Computed values

Task: estimate the OFR2 result for LaRhGa [P-62m].
Answer: DOS near EF (about ±0.2 eV) 0.834 states/eV per atom

Task: estimate the GGA-PBEsol result for In3Ga3PSb5 [Pmm2] (-1.2% (001) biaxial strain).
Answer: DOS near EF (about ±0.4 eV) 0.400 states/eV per atom and mean in-plane stress σ∥ (positive = tensile) -1.683 GPa

Q: What does HSEsol give for TiAl3N4 [Pm-3m] (keeping the Al3InN4 lattice)?
A: The highest spin moment of any atom is 0.669 μ_B.

Q: What does SevenNet-l3i5 (machine-learned potential) give for TlCuO2 [P63/mmc] (-1.5% (0001) biaxial strain)?
A: The strain energy is 2.886 meV/atom and the mean in-plane stress σ∥ (positive = tensile) is -1.965 GPa.